Simulation summary

Formula & Space group & Case & Functional & Remark & Result \\
\hline
clean Ge(001)-2×1 & - & reaction As4(g) → As4* (adsorption of a growth species), 2.56 nm² cell & HSE06-D3(BJ)//r²SCAN+rVV10 & not checked against measurements & adsorption energy (negative if bound) -1.74 eV \\
amorphous InGaZnO4 & - & Zn atom (bonded to 3 O; to 4 O without the defect; 1.61 Å from the defect) at an O vacancy (charge 0; the missing O was bonded to 1 In and 3 Zn; nearest metals Zn at 1.6 Å, Zn at 1.8 Å, In at 1.9 Å, Zn at 2.5 Å and Ga at 3.3 Å) & r2SCAN meta-GGA & such values missed their lab check; a learned potential made the glass & quadrupole coupling C_Q of ⁶⁷Zn 26.9 MHz; field-gradient asymmetry η 0.67 \\
tetragonal (P42/nmc) Hf$_{0.5}$Zr$_{0.5}$O$_{2}$ co-doped with Y on 6.25% and Ga on 6.25% of the cation sites, with compensating vacancies on 3.12% of the O sites & - & zero stress, one Hf$_{14}$Zr$_{14}$Y$_{2}$Ga$_{2}$O$_{62}$ special quasirandom structure (SQS) & r²SCAN+rVV10 & - & mean Bader charge of Y 2.26 e; mean Bader charge of Hf 2.73 e; mean Bader charge of Zr 2.69 e; mean Bader charge of Ga 1.99 e; mean Bader charge of O -1.36 e \\
the gas-phase ion-pair formation e⁻ + HfCp(NH2) → HfCp⁺ + NH2⁻ + e⁻ & - & - & B2GP-PLYP-D3(BJ)//ωB97X-D3(BJ) & not checked against measurements; a ground state's spin is unsure & thermochemical threshold energy at 0 K 9.82 eV \\
Pt(111) (clean surface) & - & Mo(C6H6)2 adsorbed, 1.07 nm² supercell & r²SCAN+rVV10 & crowded by its periodic images; its electronic state is in doubt; the adsorbed molecule has a nearly broken bond & change in the cell's dipole moment on adsorption (positive if its positive end points outward) 1.25 e Å; change in work function on adsorption -2.12 eV; zero-point correction to the adsorption energy -0.08 eV; harmonic entropy of adsorption (250 °C, 1 bar) -220 J/(mol K) \\
4H-SiC(0001) slab with every top-layer silicon atom terminated by one hydrogen atom & - & reaction Si-H* + MoO2Cl2 → Si-Cl* + MoHO2Cl, at a gas pressure of 10 Pa, in a 0.98 nm² simulation cell & transition-state theory on ωB97M-V//r²SCAN+rVV10 & r2SCAN+rVV10 missed its lab check on sticking probabilities; on the hexagonally stacked one of this polytype's two terraces; with estimated vibrations & log10 of the rate constant of the reaction from the adsorbed state in s⁻¹ (250 °C) -4.0 \\
zero-bias MIM junction of FE Hf$_{0.5}$Zr$_{0.5}$O$_{2}$(111) (Pca2_1) with Ru(0001) on both sides & - & 6 cation planes thick, ordered alloy, hcp Ru strained to fit the film, abrupt single-domain model, polarization counted from cubic fluorite, with 1/4 O added for each outermost cation at its top interface & r²SCAN+rVV10 & not checked against measurements; such voltages were far off in lab checks, mostly with the wrong sign & built-in voltage (top electron barrier minus bottom, at zero displacement field) -0.01 V \\
zinc blende Al0.75Sc0.25N with Zn on 18.8% of the cation sites and compensating vacancies on 6.25% of the N sites & - & stress-free, one quasi-random Al27Sc12Zn9N45 cell & HSE06 on r²SCAN+rVV10 geometries & not checked against measurements & highest filled level relative to the wurtzite phase's (aligned at the anions) 0.01 eV; lowest empty level relative to the wurtzite phase's (aligned at the anions) -0.39 eV \\
a single Mo adatom on Ru(0001) with Ta in a quarter of its top layer & - & - & r²SCAN+rVV10 & not checked against measurements; the added element's arrangement is assumed & hopping diffusion barrier in the easiest direction 1.482 eV \\
MgNiGe & Pnma & after r2SCAN structural relaxation, unit cell with b < a < c & r²SCAN + Boltzmann transport with a constant mean free path & this method missed its lab check; the mean Hall coefficient's sign depends on the scattering that is assumed; the bands' parts of the mean Hall coefficient nearly cancel, so unequal scattering could change even its sign; so anisotropic that a polycrystal's value can lie far from the mean & ordinary weak-field Hall coefficient at 295 K (negative if electron-like) (field along a) -1.05 ×10⁻¹⁰ m³/C; ordinary weak-field Hall coefficient at 295 K (negative if electron-like) (field along b) -0.194 ×10⁻¹⁰ m³/C; ordinary weak-field Hall coefficient at 295 K (negative if electron-like) (field along c) -0.152 ×10⁻¹⁰ m³/C; ordinary weak-field Hall coefficient at 295 K (negative if electron-like) (averaged over directions) -0.466 ×10⁻¹⁰ m³/C \\
Ir(111)-(2×2)-O (θ = 1/4, fcc sites) & - & F atom (bonded to C; one of 5 alike) of intact adsorbed hexafluorobutadiene, adsorbed at a surface density of 0.98 × 10¹⁴ per cm² & r²SCAN ΔSCF on r²SCAN+rVV10 geometries & not checked against measurements; at best metastable, as a reacted form is lower; a bond of the surface opens & core-level F 1s binding-energy shift (relative to F bonded to C in gaseous C4F6, 1.31 Å from its heavy neighbour, after adding the adsorbate-free surface's work function) -3.07 eV; initial-state part of the F 1s shift (relative to F bonded to C in gaseous C4F6, 1.31 Å from its heavy neighbour, after adding the adsorbate-free surface's work function) -1.01 eV; final-state (screening) part of the F 1s shift (relative to F bonded to C in gaseous C4F6, 1.31 Å from its heavy neighbour, after adding the adsorbate-free surface's work function) -2.06 eV \\
clean Co(0001) compared with amorphous SiO$_{2}$ with an OH density of 4.1 nm⁻² & - & initial uptake of tricarbonyl(trimethylenemethane)ruthenium after the inhibitor (dimethylamino)trimethylsilane (100 Pa; a layer with a one-molecule gap in each cell wherever it stays), precursor pressure at the surface 10 Pa & transition-state theory on r²SCAN+rVV10 (no better than guessing on published processes) & this method missed its lab check on sticking probabilities; first steps on ideal surfaces, not a film's selectivity; one patch of a glass that a learned potential made; the reference surface relaxed to a lower form; the slab has a lower form; this approach missed its lab check on selectivity; uptake on Co(0001) may be too high; uptake on SiO2 is rough & log10 of the uptake rate on Co(0001) over that on SiO2 (150 °C) 18.1 \\